{"formula": "ordered Ba0.5Ca0.5Ni2Ge", "sg": "P-6m2, hexagonal", "case": "substitutional Pt impurity at the Ni site (6-fold site), on 1 of 16 sublattice sites", "xc": "r2SCAN+rVV10", "remark": "doubtful: it includes the strain energy of another functional's geometry", "energy of substitution [eV]": -0.69}
{"formula": "AlZnY2", "sg": "Fm-3m, cubic", "case": "neutral Zn-on-Al antisite, 32-atom cell, chemical potentials of the pure elements", "xc": "DFT (LDA)", "remark": "doubtful: it includes the strain energy of another functional's geometry", "ΔEf [eV]": 0.30}
{"formula": "RhIr3P8", "sg": "P1, triclinic", "xc": "GW (G0W0 from r2SCAN)", "median of the optical transition energies [eV]": 4.846}
{"formula": "Sn3AgZr5", "sg": "P6_3/mcm, hexagonal", "xc": "r2SCAN+SOC", "density of states within about 0.4 eV of the Fermi energy [states/eV per atom]": 0.682}